DFT results

## Pb7CuGa16Te16Se16 [C2]
PBEsol results
largest local moment: 0.24 Bohr magnetons
net magnetization: 0.00 T
E(lowest non-FM order) − E(FM): -2 meV per magnetic atom